DFT results

15R-ZnS, lithium replacing zinc
functional: the study of a defect (r2SCAN, against HSE06's band edges, with one trapped carrier's self-interaction removed)
impurity formation energy for a Fermi level at the center of the band gap: -0.19 eV

orthorhombic TiNF (Pmmn), aluminum replacing titanium
functional: the study of a defect (r2SCAN+rVV10, against HSE06's band edges)
impurity formation energy for a Fermi level at the center of the band gap: 2.29 eV

tetragonal Sr2HfO4 (P42/ncm), sodium replacing strontium
functional: the study of a defect (r2SCAN, against HSE06's band edges, with one trapped carrier's self-interaction removed)
impurity formation energy for a Fermi level at the center of the band gap: -0.09 eV

YSc3O6 (P21/m), Mg on Sc's site
functional: the study of a defect (r2SCAN, against HSE06's band edges, with one trapped carrier's self-interaction removed)
impurity formation energy for a Fermi level at the center of the band gap: -0.10 eV

monoclinic GaNbO4 (C2/m), zinc replacing gallium
functional: the study of a defect (r2SCAN, against HSE06's band edges, with one trapped carrier's self-interaction removed)
impurity formation energy for a Fermi level at the center of the band gap: 0.88 eV

K2NiF4-type Ba2ZrO4, potassium replacing barium
functional: the study of a defect (r2SCAN, against HSE06's band edges, with one trapped carrier's self-interaction removed)
impurity formation energy for a Fermi level at the center of the band gap: -0.46 eV

Bi2SiO5 (Cmc21), Pb on Bi's site
functional: the study of a defect (r2SCAN, against HSE06's band edges, with one trapped carrier's self-interaction removed)
impurity formation energy for a Fermi level at the center of the band gap: 0.32 eV

tetragonal Ba3SrTi4O12 (I4mm), aluminum replacing titanium
functional: the study of a defect (r2SCAN, against HSE06's band edges)
impurity formation energy for a Fermi level at the center of the band gap: 0.27 eV

orthorhombic Sc2S3 (Fddd), magnesium replacing scandium
functional: the study of a defect (r2SCAN, against HSE06's band edges, with one trapped carrier's self-interaction removed)
impurity formation energy for a Fermi level at the center of the band gap: 0.62 eV

tetragonal Zn3BeO4 (I-42m), lithium replacing zinc
functional: the study of a defect (r2SCAN, against HSE06's band edges, with one trapped carrier's self-interaction removed)
impurity formation energy for a Fermi level at the center of the band gap: 0.48 eV

orthorhombic Bi2ZrO5 (Pnma), lead replacing bismuth
functional: the study of a defect (r2SCAN, against HSE06's band edges)
impurity formation energy for a Fermi level at the center of the band gap: 0.01 eV

Sr3Ga2O6 (I4/mmm), Na on Sr's site
functional: the study of a defect (r2SCAN, against HSE06's band edges, with one trapped carrier's self-interaction removed)
impurity formation energy for a Fermi level at the center of the band gap: 0.80 eV

PbZrO3 (Pbam), Sc on Zr's site
functional: the study of a defect (r2SCAN, against HSE06's band edges, with one trapped carrier's self-interaction removed)
impurity formation energy for a Fermi level at the center of the band gap: -0.26 eV

rock-salt MgSe (Fm-3m), Li on Mg's site
functional: the study of a defect (r2SCAN, against HSE06's band edges, with one trapped carrier's self-interaction removed)
impurity formation energy for a Fermi level at the center of the band gap: -0.24 eV